Calculated properties

Formula & System & Theory & Remark & Energy relative to AbBcBbA BaAcAaB stacking [meV per unit cell] & Interlayer spacing between the facing atomic planes [Å] & Electrostatic potential step (vacuum above minus below) [mV] \\
\hline
bilayer of MoSiGeN4 (N-Si-N-Mo-N-Ge-N from the bottom) on WSi2N4 midway between AbBcBbA BaAcAaB and AbBcBbA CbBaBbC stacking & atomic planes listed from the bottom, A/B/C for anions, layers strained to share one in-plane unit cell & r²SCAN+rVV10 & not checked against measurements & 36.90 & 3.088 & -579.8 \\